DFT results

We ran DFT-r2SCAN on L12 Zr₃In and found that its Raman scattering efficiency of the most intense mode is 0 ×10⁻⁹ per cm per sr and its sum of the scattering efficiencies of all Raman lines is 0 ×10⁻⁹ per cm per sr. When the Cu-Ag compound Cu₇Ag (space group Fm3̄m, cubic) is calculated with DFT-r2SCAN, the Raman scattering efficiency of the most intense mode is 0 ×10⁻⁹ per cm per sr and the sum of the scattering efficiencies of all Raman lines is 0 ×10⁻⁹ per cm per sr. We ran DFT-r2SCAN on NiIr7 (space group Fm-3m) and found that its Raman scattering efficiency of the most intense mode is 0 ×10⁻⁹ per cm per sr and its sum of the scattering efficiencies of all Raman lines is 0 ×10⁻⁹ per cm per sr. When antiperovskite Sc3AlC (space group Pm-3m) is calculated with DFT-r2SCAN, the Raman scattering efficiency of the most intense mode is 0 ×10⁻⁹ per cm per sr and the sum of the scattering efficiencies of all Raman lines is 0 ×10⁻⁹ per cm per sr. When L12 TmAl₃ is calculated with DFT-r2SCAN, the Raman scattering efficiency of the most intense mode is 0 ×10⁻⁹ per cm per sr and the sum of the scattering efficiencies of all Raman lines is 0 ×10⁻⁹ per cm per sr. We ran DFT-r2SCAN on L10 MnGa (space group P4/mmm) and found that its Raman scattering efficiency of the most intense mode is 0 ×10⁻⁹ per cm per sr and its sum of the scattering efficiencies of all Raman lines is 0 ×10⁻⁹ per cm per sr. We ran DFT-r2SCAN on the Cr-Co-Pt compound CrCoPt₂ (space group P4/mmm, tetragonal) and found that its Raman scattering efficiency of the most intense mode is 0 ×10⁻⁹ per cm per sr and its sum of the scattering efficiencies of all Raman lines is 0 ×10⁻⁹ per cm per sr. We ran DFT-r2SCAN on rock-salt HfC (space group Fm3̄m, cubic) and found that its Raman scattering efficiency of the most intense mode is 0 ×10⁻⁹ per cm per sr and its sum of the scattering efficiencies of all Raman lines is 0 ×10⁻⁹ per cm per sr.